First-principles data

RuGe2 [Cmce]
functional: PET-OMat-S (machine-learned potential)
bulk modulus: 133 GPa

Ta2MnIn [P4/mmm]
functional: PBEsol
bulk modulus: 174 GPa

Mg6SnAl [P4/mmm], on the lattice of Mg6GaAl
functional: SevenNet-l3i5 (machine-learned potential)
bulk modulus: 51 GPa

AlMoIrRh [Pmmm]
functional: r2SCAN
bulk modulus: 255 GPa

Ni2FeTaO6 [R3]
functional: PET-OMat-S (machine-learned potential)
bulk modulus: 180 GPa

MnNi3S4 [P-43m]
functional: PET-OMat-S (machine-learned potential)
bulk modulus: 50 GPa

CrIrGa [P3m1]
functional: HSE06
bulk modulus: 182 GPa

MgPd5Al4 [P4/mmm]
functional: SevenNet-0 (machine-learned potential)
bulk modulus: 139 GPa

VCu3 [P6_3/mmc]
functional: PBEsol
remark: not the ground state
bulk modulus: 164 GPa

IrAgPtNiAl4 [Pmmm]
functional: PET-OMat-S (machine-learned potential)
bulk modulus: 156 GPa

ThBi [P63/mmc]
functional: PBEsol
bulk modulus: 72 GPa

TlInSn2Bi2 [P1]
functional: PET-OMat-S (machine-learned potential)
bulk modulus: 38 GPa